Simulation summary

titanium-deficient F-doped rutile TiO₂ (4 O-site F and 1 Ti vacancy in 16 f.u.) (most stable configuration found, fully relaxed cell, P1 symmetry, parent rutile axes a ≤ b, monodomain response at 0 K and fixed strain) was studied in PBEsol (remark: the same calculation in r2SCAN+rVV10 missed its lab check; the cell is polar, so this may be a frozen ferroelectric's response; undoped rutile TiO2 comes out much too soft), where its mean zero-frequency dielectric permittivity ε(0) equals 287, its static k-value in the a direction equals 232, its static κ along the b axis equals 247 and its c-axis static dielectric constant equals 381.
anatase TiO2 with 2 La for Ti and 1 O vacancy in 16 formula units (lowest arrangement found, stress-free, space group Pm, the ideal anatase cell's axes a ≤ b, single domain at 0 K and fixed strain) was studied in LDA (remark: the same calculation in r2SCAN+rVV10 missed its lab check; the anatase cell is partly reconstructed; functionals give different space groups; the cell is polar, so this may be a frozen ferroelectric's response), where its mean zero-frequency dielectric permittivity ε(0) equals 49.8, its static k-value in the a direction equals 88.3, its static κ along the b axis equals 37.1 and its c-axis static dielectric constant equals 23.9.
Within PBEsol, perovskite CaHfO3 ((001) film at +2% biaxial strain, space group P21/m, pseudocubic axes a ≤ b, single domain at 0 K and fixed strain) (remark: not checked against measurements) is found to have a mean zero-frequency dielectric permittivity ε(0) of 43.5, a static εr perpendicular to the film surface of 23.8, a static k-value in the a direction of 36.5, a static κ along the b axis of 70.3 and a c-axis static dielectric constant of 23.7.
Hf₀.₅Zr₀.₅O₂ in the polar orthorhombic Pca2_1 structure with Al replacing 6.25% of the cations and O vacancies on 1.56% (compensating) and 3.12% (uncompensated) of the O sites (cell and ions relaxed to zero stress, single Hf₁₅Zr₁₅Al₂O₆₁ SQS cell) was studied in r²SCAN+rVV10 (remark: not checked against measurements), where its mean static dielectric constant at fixed strain equals 24.4, its ε∞ (mean) equals 5.17, its ε11^S (static, a = long axis) equals 20.9, its b-axis static k value at fixed strain equals 25.7 and its ε33^S (static, polar axis c) equals 26.6.
Within LDA, charge-compensated La-doped tetragonal HfO₂ (P42/nmc) with La on 6.25% of cation sites and vacancies on 1.56% of O sites (epitaxially strained to the (111) plane of the polar phase at 0% biaxial strain, in its own lowest-energy orientation, single Hf₃₀La₂O₆₃ SQS) (remark: the same calculation in r2SCAN+rVV10 missed its lab check; the tetragonal cell is distorted, and is tetragonal only on average) is found to have a mean static dielectric constant at fixed strain of 31.8, a static permittivity normal to the film at fixed strain, with its fourfold axis at about 55° to the film's normal of 34.1, a smallest principal value of εr^S (static) of 23.1, a middle eigenvalue of the static dielectric tensor at fixed strain of 29.7 and a largest principal low-frequency dielectric constant, clamped (fixed strain) of 42.5.
O-deficient, Ba-doped monoclinic Hf₀.₅Zr₀.₅O₂ (P21/c), 3.12% of cation sites holding Ba and 1.56% of O sites empty for charge neutrality (epitaxially strained to the (111) plane of the polar phase at +1% biaxial strain, in its own lowest-energy orientation, single Zr₁₆Hf₁₅BaO₆₃ SQS) was studied in PBEsol (remark: not checked against measurements), where its mean static dielectric constant at fixed strain equals 20.8, its strain-clamped static relative permittivity normal to the film, long axis at about 55° and twofold axis at about 55° to the normal, which lies in the obtuse angle equals 22.5, its ε∞ (mean) equals 5.31, its smallest principal value of εr^S (static) equals 18.0, its middle eigenvalue of the static dielectric tensor at fixed strain equals 21.7 and its largest principal low-frequency dielectric constant, clamped (fixed strain) equals 22.8.
tetragonal (P42/nmc) ZrO2 with Sb on 18.8% of the cation sites and compensating vacancies on 4.69% of the O sites (stress-free, one quasi-random Zr26Sb6O61 cell) was studied in r²SCAN+rVV10 (remark: this method missed its lab check; the tetragonal cell is distorted, and is tetragonal only on average), where its mean static dielectric constant at fixed strain equals 33.2, its smallest principal value of εr^S (static) equals 24.4, its middle eigenvalue of the static dielectric tensor at fixed strain equals 34.4 and its largest principal low-frequency dielectric constant, clamped (fixed strain) equals 40.9.
O-deficient, Mg-doped monoclinic HfO₂ (P21/c), 3.12% of cation sites holding Mg and 1.56% of O sites empty for charge neutrality (epitaxially strained to the (001) plane of the polar phase at +1% biaxial strain, in its own lowest-energy orientation, single Hf₃₁MgO₆₃ SQS) was studied in r2SCAN (remark: not checked against measurements), where its mean static dielectric constant at fixed strain equals 18.1, its static relative permittivity perpendicular to the film plane, strain held fixed, long axis along the normal and twofold axis lying in the plane equals 15.3, its ε∞ (mean) equals 4.50, its smallest principal value of εr^S (static) equals 15.0, its middle eigenvalue of the static dielectric tensor at fixed strain equals 19.5 and its largest principal low-frequency dielectric constant, clamped (fixed strain) equals 19.8.
ZrO₂ in the polar orthorhombic Pca2_1 structure with Gd replacing 3.12% and Ga replacing 3.12% of the cations, charge-balanced by vacancies on 1.56% of the O sites (cell and ions relaxed to zero stress, single Zr₃₀GdGaO₆₃ SQS cell) was studied in HSE06, where its mean static dielectric constant at fixed strain equals 26.0, its ε11^S (static, a = long axis) equals 21.2, its b-axis static k value at fixed strain equals 26.9 and its ε33^S (static, polar axis c) equals 29.9.
Within HSE06, polar orthorhombic (Pca21) ZrO2 with Sn on 6.25% of the cation sites (stress-free, one quasi-random Zr30Sn2O64 cell) is found to have a mean static dielectric constant at fixed strain of 24.8, an ε11^S (static, a = long axis) of 20.2, a b-axis static k value at fixed strain of 26.5 and an ε33^S (static, polar axis c) of 27.7.
Within r²SCAN+rVV10, monoclinic (P21/c) Hf0.5Zr0.5O2 with Nb on 12.5% of the cation sites and compensating vacancies on 3.12% of the cation sites (stress-free, one quasi-random Zr14Hf13Nb4O64 cell) is found to have a mean static dielectric constant at fixed strain of 19.7, a smallest principal value of εr^S (static) of 16.2, a middle eigenvalue of the static dielectric tensor at fixed strain of 20.7 and a largest principal low-frequency dielectric constant, clamped (fixed strain) of 22.2.
monoclinic (P21/c) HfO2 with Sr on 6.25% of the cation sites and compensating vacancies on 3.12% of the O sites (clamped to the polar phase's (111) plane at +2% biaxial strain, in its own lowest orientation, one quasi-random Hf30Sr2O62 cell) was studied in r2SCAN (remark: not checked against measurements), where its mean static dielectric constant at fixed strain equals 18.9, its strain-clamped static relative permittivity normal to the film, long axis at about 55° and twofold axis at about 55° to the normal, which lies in the obtuse angle equals 20.4, its ε∞ (mean) equals 4.54, its smallest principal value of εr^S (static) equals 15.8, its middle eigenvalue of the static dielectric tensor at fixed strain equals 20.1 and its largest principal low-frequency dielectric constant, clamped (fixed strain) equals 20.8.
rutile TiO₂–SiO₂ with (100) superlattice ordering (2 and 2 cation planes in turn, stress-free, space group Pmn21, the ideal rutile cell's axes, single domain at 0 K and fixed strain) was studied in PBEsol (remark: the same calculation in r2SCAN+rVV10 missed its lab check; undoped rutile TiO2 comes out much too soft), where its mean zero-frequency dielectric permittivity ε(0) equals 45.9, its out-of-plane static dielectric constant equals 22.3, its static k-value in the a direction equals 22.3, its static κ along the b axis equals 24.6 and its c-axis static dielectric constant equals 90.8.
Within r2SCAN, charge-compensated Sm-doped tetragonal ZrO₂ (P42/nmc) with Sm on 6.25% of cation sites and vacancies on 1.56% of O sites (cell and ions relaxed to zero stress, single Zr₃₀Sm₂O₆₃ SQS cell) (remark: the same calculation in r2SCAN+rVV10 missed its lab check) is found to have a mean static dielectric constant at fixed strain of 48.6, a smallest principal value of εr^S (static) of 21.2, a middle eigenvalue of the static dielectric tensor at fixed strain of 61.1 and a largest principal low-frequency dielectric constant, clamped (fixed strain) of 63.4.
Within PBEsol, HfO₂:Gd,F (P21/c monoclinic) with 6.25% cation-site Gd and 3.12% anion-site F (cell and ions relaxed to zero stress, single Hf₃₀Gd₂O₆₂F₂ SQS cell) is found to have a mean static dielectric constant at fixed strain of 18.0, a smallest principal value of εr^S (static) of 15.2, a middle eigenvalue of the static dielectric tensor at fixed strain of 18.6 and a largest principal low-frequency dielectric constant, clamped (fixed strain) of 20.4.
Within r2SCAN, tetragonal (P42/nmc) Hf0.5Zr0.5O2 (clamped to the polar phase's (011) plane at +1% biaxial strain, in its own lowest orientation, one quasi-random Hf16Zr16O64 cell) (remark: the same calculation in r2SCAN+rVV10 missed its lab check; linear only in small fields; functionals disagree widely) is found to have a mean static dielectric constant at fixed strain of 57.9, a zero-frequency out-of-plane permittivity, strain-clamped, with in-plane fourfold axis of 66.8, a smallest principal value of εr^S (static) of 17.6, a middle eigenvalue of the static dielectric tensor at fixed strain of 66.8 and a largest principal low-frequency dielectric constant, clamped (fixed strain) of 89.4.